First-principles data

When a (100) slab of Fe5O8 (C2/m, monoclinic) (9.5-Å-thick slab) is calculated with hybrid DFT (HSE06), the highest spin moment of any atom is 4.182 Bohr magnetons.
We ran DFT (PBEsol) on a (110) slab of InCoIrHf (F-43m, cubic) (6.7-Å-thick slab) and found that its mean nearest-neighbour (NN) spacing is 2.617 angstrom, its vertical distance between the film's topmost and bottommost nuclei is 5.078 angstrom and its minimum interatomic distance is 2.523 angstrom.
We ran DFT (r2SCAN) on a (11-20) slab of Ag2CaSe2 (P-3m1, trigonal) (6.4-Å-thick slab) and found that its valence band maximum below the vacuum level is 4.88 eV.
We ran HISS on a (11-20) slab of AlMo2C (R3m, rhombohedral) (9.0-Å-thick slab) (remark: doubtful: it includes the strain energy of another functional's geometry) and found that its surface energy σ is 2.77 J m⁻².
When the (010) surface of HfGa2 (Cmmm) (12.7 Å film) is calculated with DFT (PBEsol), the surface energy σ is 1.52 J m⁻².
When a substitutional Te impurity at the S site (next to 2 S) in TlKS3 (Cc, monoclinic) (substituted fraction x = 1/18) is calculated with hybrid DFT (HSE06) (remark: doubtful: it includes the strain energy of another functional's geometry), the substitution energy is -0.02 eV.
We ran HSE03 on a (110) slab of Ag2Au3Ba3 (Cmcm, orthorhombic) (8.8-Å-thick slab) and found that its theoretical bandgap is 0.00 eV.
We ran PET-MAD-S 1.6 (machine-learned potential) on a (001) slab of HfGe (Fm-3m, cubic) (21.5-Å-thick slab) and found that its surface energy σ is 0.99 J m⁻².
We ran DFT (PBEsol) on a substitutional Er impurity at the vanadium site in zircon-type VLuO4 (substituted fraction x = 1/6) and found that its cell length a is 7.002 angstrom, its unit-cell parameter c is 6.271 angstrom, its avg. dopant–NN distance (4 neighbors) is 2.013 angstrom and its volumetric strain based on volume per atom is 1.387 %.
We ran HISS on a (11-20) slab of Na2K3RbAs2 (P3m1, trigonal) (8.0-Å-thick slab) and found that its theoretical lowest direct band-gap energy E_dir is 0.394 eV.
We ran PBEsol+DMFT on the (010) surface of MgNi5 (Cmmm) (10.7 Å film) and found that its maximum PM-phase persistent d-shell moment is 0.601 Bohr magnetons, its maximum equal-time d-shell moment is 1.013 Bohr magnetons and its quasi-particle mass in units of the bare band mass is 2.878.
When Al5Sc4Mg (P4/mmm, tetragonal) is calculated with DFT (PBEsol), the min. optical phonon freq. at Γ (imag. as negative) is 84.92 1/cm.
When a substitutional Fe impurity at the Pd site in MoSi2-type PdTi2 (I4/mmm, tetragonal) (substituted fraction x = 1/9) is calculated with DFT (PBEsol), the density of states N(E) averaged over approximately E_F ± 0.4 eV is 0.785 states/eV per atom.
When a neutral Hg-on-Se antisite defect (site 2 of 3) in Zn3Hg2Se5 (Cm, monoclinic) (relative to the pure elements, supercell of 30 atoms) is calculated with DFT (PBEsol), the formation enthalpy is 2.21 eV.
When a substitutional Co impurity at the Pt site in Zn4AuPtLa2 (Amm2, orthorhombic) (substituted fraction x = 1/4) is calculated with DFT (r2SCAN), the cell length a is 7.137 angstrom, the lattice parameter b is 4.482 angstrom, the unit-cell parameter c is 10.03 angstrom, the avg. dopant–NN distance (9 neighbors) is 2.719 angstrom and the volumetric strain based on volume per atom is -0.526 %.
When a (110) slab of CuFeZr3 (C2/m, monoclinic) (9.1-Å-thick slab) is calculated with MS-B86bl, the work function is 3.09 eV.
We ran DFT (r2SCAN) on a neutral vacant In site in In2AsBi (P-4m2, tetragonal) (relative to the pure elements, supercell of 32 atoms) and found that its formation enthalpy is 2.13 eV.
We ran PET-MAD-S 1.6+D3(BJ) (machine-learned potential) on a (100) slab of Sr2RaF6 (I4/mmm, tetragonal) (8.4-Å-thick slab) and found that its surface energy σ is 0.65 J m⁻².
When a neutral Ba interstitial in GaPd2Ba (Pmmn, orthorhombic) (supercell size: 32 atoms) is calculated with DFT (PBEsol), the density of states N(E) averaged over approximately E_F ± 0.4 eV is 0.392 states/eV per atom.
When a (010) slab of Sc3As2 (Pnma, orthorhombic) (5.8-Å-thick slab) is calculated with DFT (PBEsol), the density of states N(E) averaged over approximately E_F ± 0.2 eV is 1.252 states/eV per atom.
When RuFeSr2O6 (Fm-3m, cubic) is calculated with LDA+SOC, the density of states N(E) averaged over approximately E_F ± 0.4 eV is 0.599 states/eV per atom, the highest spin moment of any atom is 3.277 Bohr magnetons and the magnitude of the largest atomic orbital magnetic moment is 0.047 Bohr magnetons.
When Zn substituting for Ga (site 1 of 3) in In2Ga5Sb7 (I-4m2) (1 in 10) is calculated with SOGGA, the theoretical electronic gap between occupied and empty levels is 0.000 eV.
When a neutral vacant Tl site in Au4Tl2S3 (Pmmn, orthorhombic) (supercell size: 36 atoms) is calculated with PBE0 (remark: doubtful), the cell spin magnetic moment is 0.000 Bohr magnetons and the highest spin moment of any atom is 0.000 Bohr magnetons.
When a neutral In-on-Se antisite (3-fold site) in Ir4InSe8 (I-4m2) (26-atom cell) is calculated with DFT (PBEsol), the density of states N(E) averaged over approximately E_F ± 0.4 eV is 0.254 states/eV per atom.